Computed values

We ran HSEsol on orthorhombic HfO6V2 (Pbcn) and found that its calculated bandgap is 1.9 eV. We ran HSE06 with spin-orbit coupling on trigonal BaCa2O3 (P-3m1) and found that its difference between the direct and fundamental band gaps (HSE06+SOC) is 0.20 eV and its HSE06 band gap reduction due to spin-orbit coupling is 0.01 eV. When tetragonal Ge3LaRu (I4mm) is calculated with r2SCAN meta-GGA, the magnetic moment per atom is 0.0 μ_B/atom. When scheelite-type KO4Re is calculated with r2SCAN meta-GGA, the rigidity modulus is 14 GPa and the elastic modulus (E) is 35 GPa. When the cubic AlFe2Tc(311) surface (Fm-3m) is calculated with r2SCAN meta-GGA, the electron work function is 4.2 eV. When orthorhombic Co6Fe5Si (Immm) is calculated with r2SCAN meta-GGA, the atomic volume is 11 Å3/atom. When BiScO4 (P2/c) is calculated with r2SCAN meta-GGA, the bulk modulus B is 151 GPa. When triclinic Ni9O10Zn (P-1) is calculated with HSE06 hybrid DFT, the atomic volume is 9 Å3/atom. We ran r2SCAN meta-GGA on orthorhombic S4SiSr3 (Pmmm) and found that its magnetic moment per atom is 0.0 μ_B/atom. We ran r2SCAN+U on monoclinic FeO5SbSr (C2/c) and found that its calculated bandgap is 2.9 eV. We ran r2SCAN meta-GGA on LaAl (Cmcm) and found that its calculated density is 5.18 g/cc, its decomposition energy ΔE_d (compound minus competing phases) is -19 meV atom⁻¹ and its density of states at the Fermi energy is 0.35 per eV per atom. In experiments on it, the density is 5.145 g/cm³ (X-ray density). We ran optB86b-vdW on rhombohedral Bi2Ge3Se6 (R3m) and found that its formation energy is -0.3 eV/atom. We ran r2SCAN+D4 on C6H10S (C2/c) and found that its bulk modulus B is 8 GPa. We ran r2SCAN meta-GGA on monoclinic AlCa3N3 (P2_1/c) and found that its rigidity modulus is 53 GPa and its elastic modulus (E) is 136 GPa. When Sr3AlN3 (P63/m) is calculated with r2SCAN meta-GGA, the calculated density is 4.10 g/cc, the decomposition energy ΔE_d (compound minus competing phases) is 49 meV atom⁻¹ and the cohesive energy is 4.31 eV/atom. When orthorhombic CaLiSb (Pnma) is calculated with HSE06 hybrid DFT, the calculated min. direct gap is 1.17 eV. When rhombohedral Al3MnTa2 (R-3m) (double counting: fixed, kelvin: 600) is calculated with r2SCAN+DMFT at 600 K with a fixed double counting, the share of the density of states projected onto magnetic ions at the poorer gap edge in dynamical mean-field theory (0 if there is no gap or a wide band sets it) is 0.00 %. We ran r2SCAN meta-GGA on hexagonal GeHfMn (P-62m) and found that its bulk modulus B is 125 GPa. When rhombohedral Ca2Ir3Mn (R-3m) is calculated with r2SCAN meta-GGA, the calculated bandgap is 0.0 eV. When monoclinic In2OTi6 (C2/m) is calculated with r2SCAN meta-GGA, the calculated density is 6.04 g/cc, the decomposition energy ΔE_d (compound minus competing phases) is -27 meV atom⁻¹, the cohesive energy is 4.81 eV/atom and the density of states at the Fermi energy is 0.47 per eV per atom. We ran HSE06 hybrid DFT on tetragonal O8SrTe3 (P4_2/m) and found that its calculated min. direct gap is 3.76 eV. We ran r2SCAN meta-GGA on orthorhombic S3Y2 (Pnma) and found that its calculated bandgap is 1.0 eV. Experimentally, S3Y2 (monoclinic, P21/m) has a band gap of 2.58 eV. We ran r2SCAN meta-GGA on the (31-1) surface of Y3HfN4 (C2/m) and found that its electron work function is 1.7 eV. When VBO4 (I-4) is calculated with r2SCAN+rVV10, the calculated density is 2.62 g/cc, the decomposition energy ΔE_d (compound minus competing phases) is 39 meV atom⁻¹ and the cohesive energy is 6.27 eV/atom. We ran spin-polarised G0W0@HSE06 (with r2SCAN+U's spin-orbit coupling added) on monoclinic O6ScV2 (Cm) (start: HSE06) and found that its SOC-corrected G₀W₀ bandgap (HSE06 starting point) is 2.45 eV, its splitting between majority- and minority-spin CBMs (HSE06-based G0W0, SOC included) is 0.00 eV and its offset of the lowest unoccupied d level above the conduction band edge from HSE06-based G₀W₀ including spin-orbit coupling is 0.00 eV. When cubic O7SnV2 (Pa-3) is calculated with r2SCAN meta-GGA, the calculated density is 3.27 g/cc, the decomposition energy ΔE_d (compound minus competing phases) is -2 meV atom⁻¹ and the cohesive energy is 5.54 eV/atom. When the orthorhombic Co2CuGe2(011) surface (Pmma) is calculated with r2SCAN meta-GGA, the electron work function is 4.8 eV. We ran r2SCAN meta-GGA on CInNb2 MAX phase and found that its rigidity modulus is 104 GPa and its elastic modulus (E) is 259 GPa. We ran r2SCAN meta-GGA on the monoclinic Co7Fe3(101) surface (C2/m) and found that its γ_surf is 2.5 J/m2. We ran r2SCAN+rVV10 on orthorhombic Cd4SSe3 (Pmn2_1) and found that its magnetic moment per atom is 0.0 μ_B/atom. When ScMn2 (Cmcm) is calculated with r2SCAN meta-GGA, the magnetic moment per atom is 0.0 μ_B/atom. We ran r2SCAN+rVV10 on tetragonal AsCl5Rb2 (I4mm) and found that its magnetic moment per atom is 0.0 μ_B/atom.